bare p(2×2) buckled-dimer (100) surface of silicon modified by adding 3.4 HBr per square nanometer, recoil ejection of SiBr from the surface, kick along the outward normal to the group SiBr as a whole, which has 3 Si-Si bonds to the surface and whose Si lies 2.07 Å below the highest atom, 1.18 nm² cell at 0 K, one trajectory after a recoil of 19.03 eV
functional: r2SCAN molecular dynamics
net restoring force F acting on the recoiling SiBr at 9.03 fs: 3.37 eV/Å
net restoring force F acting on the recoiling SiBr at 18.41 fs: 4.55 eV/Å
net restoring force F acting on the recoiling SiBr at 28.05 fs: 3.92 eV/Å
net restoring force F acting on the recoiling SiBr at 38.02 fs: 2.67 eV/Å
net restoring force F acting on the recoiling SiBr at 50.14 fs: 1.67 eV/Å
net restoring force F acting on the recoiling SiBr at 61 fs: 1.70 eV/Å